Calculated properties

Calculations on an O atom (bonded to 1 In and 2 Ga; 3.79 Å from the defect) at an O vacancy holding two H (charge +2; as one H on metal and a hydroxyl; the missing O was bonded to 1 Ga and 2 Zn; nearest metals Ga at 2.1 Å, Zn at 2.2 Å, Zn at 2.5 Å, Zn at 3.3 Å and Ga at 3.9 Å) in amorphous InGaZnO₄ with a low mass density of 5.53 g cm⁻³ with HSE06 on r2SCAN geometries (remark: such values missed their lab check; a learned potential made the glass) yield a C_Q(¹⁷O) of 6.47 MHz.